Formula & Theory & Interfacial energy γ [J/m^2] \\
\hline
LaGe on GaAs(110) & r2SCAN meta-GGA & -0.10 \\
HfRh/6H-SiC(0001) Schottky contact & r2SCAN meta-GGA & 1.36 \\
NbIr$_{3}$/AlN(0001) Schottky contact & r2SCAN meta-GGA & 2.54 \\
TaIr3 on AlAs(001) & r2SCAN meta-GGA & 1.16 \\
HfPd$_{3}$/GaN(000-1) Schottky contact & r2SCAN meta-GGA & 1.60 \\
Y2C on ZnO(10-10) & r2SCAN meta-GGA & -7.78 \\
ZrSi on Si(110), with segregated P & r2SCAN meta-GGA & 1.16 \\
IrSi/SiGe(110) Schottky contact & r2SCAN meta-GGA & 1.14 \\